DFT results

* Ga2Gd6CO in Fm-3m: r²SCAN (remark: doubtful: the cell and its end members may not have kept one structure) E_mix (ref. Gd3GaO and Gd3GaC, both Pm-3m) -59.44 meV atom⁻¹